DFT results

LaLuO3 [P3m1], +1.5% biaxial strain in the (0001) plane
functional: MACE-MPA-0 (machine-learned potential)
strain-induced change in total energy: 4.767 meV atom⁻¹
mean biaxial stress (tension positive): 3.387 GPa

BaSr2Ti3O9 [P-3m1, #164], +0.75% isotropic strain within the (0001) plane
functional: SevenNet-l3i5 (machine-learned potential)
strain-induced change in total energy: 1.477 meV atom⁻¹
mean biaxial stress (tension positive): 2.482 GPa

InGa3Al2N6 [Cm, #8], +2% isotropic strain within the (001) plane
functional: DFT-PBEsol
strain-induced change in total energy: 10.84 meV atom⁻¹
mean biaxial stress (tension positive): 7.329 GPa

GeSnSe4, sheet, +0.8% biaxial strain in its plane
functional: PET-OMAD-S (machine-learned potential)
strain-induced change in total energy: 1.367 meV atom⁻¹
mean in-plane 2D stress (positive = tensile): 0.681 N/m

Nb4VC2N3 [Cm, #8], -1% isotropic strain within the (001) plane
functional: PET-OMat-S (machine-learned potential)
strain-induced change in total energy: 3.751 meV atom⁻¹
mean biaxial stress (tension positive): -5.415 GPa

Ni2Cu [I4/mmm, #139], -1% isotropic strain within the (001) plane
functional: MEAM (force field)
strain-induced change in total energy: 1.458 meV atom⁻¹
mean biaxial stress (tension positive): -2.127 GPa

Ga6AlAs6Sb [Cm, #8], -1.6% isotropic strain within the (001) plane
functional: GFN1-xTB (tight binding)
strain-induced change in total energy: 3.791 meV atom⁻¹
mean biaxial stress (tension positive): -1.579 GPa

lithium hexafluoromanganate(IV) [P-3m1, #164], -1% isotropic strain within the (0001) plane
functional: MACE-MPA-0 (machine-learned potential)
strain-induced change in total energy: 0.745 meV atom⁻¹
mean biaxial stress (tension positive): -1.113 GPa

Ba3GeO5 [I4/mcm], +0.5% biaxial strain in the (001) plane
functional: PET-OMat-S (machine-learned potential)
strain-induced change in total energy: 0.241 meV atom⁻¹
mean biaxial stress (tension positive): 0.428 GPa

BaPbZr2O6 [P4/mmm, #123], uniaxial strain ε = -0.8% along [001]
functional: DFT-PBEsol
strain-induced change in total energy: 0.885 meV atom⁻¹
uniaxial stress (tension positive): -2.401 GPa

dimanganese arsenide [P4/nmm, #129], uniaxial strain ε = -2.4% along [110]
functional: MACE-MPA-0 (machine-learned potential)
strain-induced change in total energy: 4.326 meV atom⁻¹
uniaxial stress (tension positive): -4.082 GPa

wurtzite InP [P63mc], -3% biaxial strain in the (11-20) plane, other dimensions held
functional: Vashishta (force field)
strain-induced change in total energy: 21.63 meV atom⁻¹
mean biaxial stress (tension positive): -4.668 GPa